{"formula": "pristine W(110)", "case": "reaction AlEt3 → C6H14Al* + H* (by C-H scission; AlEt3 = triethylaluminium) at a full inhibitor layer of (dimethylamino)trimethylsilane (bound by SiMe3(NMe2) → SiC5H14N* + ½ H2; 2.0 per nm²), 1.48 nm² cell", "xc": "r2SCAN+rVV10", "Bader net atomic charge of the reacting W at the saddle point [e]": 0.34, "Bader net atomic charge of the reacting C at the saddle point [e]": -0.83, "Bader net atomic charge of the reacting H at the saddle point [e]": -0.26}